Calculated properties

Formula  Symmetry  Case  Functional  Remark  Result  experiment
triclinic FeRh$_{2}$S$_{4}$  #2  on the lattice of FeRh2Se4  DFT-PBEsol  -  density of states within about 0.4 eV of the Fermi level 0.579 states/eV per atom; largest spin moment on one atom 2.953 μB  -
4H(b)-TaSe$_{2}$  -  -2.4% uniaxial strain along [11-20]  vdW-DF2  -  density of states within about 0.4 eV of the Fermi level 0.570 states/eV per atom  -
orthorhombic Y$_{3}$Pt$_{3}$Sn  #63  -  DFT-PBEsol  -  density of states within about 0.4 eV of the Fermi level 0.644 states/eV per atom; shear modulus (Hill average) 24.35 GPa; Young's modulus (Hill average) 67.94 GPa; Poisson's ratio (Hill average) 0.395; longitudinal speed of sound in a polycrystal 3.640 km/s; transverse speed of sound in a polycrystal 1.517 km/s  -
tetragonal Ni$_{9}$Al$_{2}$Si  #123  at 3 GPa  DFT-PBEsol  -  density of states within about 0.4 eV of the Fermi level 0.958 states/eV per atom  -
Sc8Ge4P  R-3m  at 5 GPa  DFT-PBEsol  doubtful: the average over energy may be far from the value at the Fermi level itself, and can even change the other way  density of states within about 0.4 eV of the Fermi level 0.850 states/eV per atom  -
trigonal Ge$_{5}$SSe$_{5}$Te$_{4}$  #156  -  HSE06+D3(BJ)  -  density of states within about 0.4 eV of the Fermi level 0.345 states/eV per atom  -
tetragonal CrTe  #119  -  DFT (LDA)  not the ground state  density of states within about 0.4 eV of the Fermi level 0.489 states/eV per atom; largest spin moment on one atom 3.151 μB; magnetocrystalline anisotropy (positive for an easy axis) 0.373 meV/atom; magnetocrystalline anisotropy per volume (positive for an easy axis) 2.487 MJ/m³; orbital moment of the most magnetic element 0.019 μB  CrTe (NiAs type, P63/mmc): ordered moment = 2.45 μB (for Cr); CrTe (hexagonal, P63/mmc): magnetic anisotropy constant = -0.15 MJ/m³ (283 K, K1)
tetragonal CoPt$_{4}$Ge$_{3}$  #139  -  DFT-HSE06  -  density of states within about 0.4 eV of the Fermi level 0.313 states/eV per atom; largest spin moment on one atom 2.219 μB  -
monoclinic Ti$_{2}$Mo$_{2}$Se$_{3}$Te$_{5}$  #8  at 8 GPa  r2SCAN+rVV10  -  density of states within about 0.4 eV of the Fermi level 0.619 states/eV per atom  -
ZnNiO2  R3m  spins parallel  DFT-r2SCAN  -  density of states within about 0.4 eV of the Fermi level 0.351 states/eV per atom; spin polarisation near the Fermi level -97.75 %; largest spin moment on one atom 1.610 μB  -
trigonal Ti$_{3}$PtS$_{6}$Se$_{2}$  #156  -  rev-vdW-DF2  -  density of states within about 0.4 eV of the Fermi level 0.330 states/eV per atom  -
LaCoSn4  Cmcm  -  DFT-PBEsol  -  density of states within about 0.4 eV of the Fermi level 0.600 states/eV per atom  -
orthorhombic V$_{5}$B$_{6}$  #65  -  DFT (LDA)  -  density of states within about 0.4 eV of the Fermi level 0.379 states/eV per atom  -
hexagonal Ni$_{8}$AgAu$_{3}$  #187  -  DFT (LDA)  -  density of states within about 0.4 eV of the Fermi level 1.810 states/eV per atom; spin polarisation near the Fermi level -42.29 %; largest spin moment on one atom 0.450 μB  -
trigonal PdNi$_{4}$Cu$_{4}$In$_{3}$  #156  at 3 GPa  DFT-r2SCAN  -  density of states within about 0.4 eV of the Fermi level 0.489 states/eV per atom  -
orthorhombic Fe$_{3}$CoNi$_{8}$  #65  +1.5% biaxial strain in the (001) plane  mBEEF  -  density of states within about 0.4 eV of the Fermi level 0.536 states/eV per atom; spin polarisation near the Fermi level -47.43 %; largest spin moment on one atom 3.116 μB  -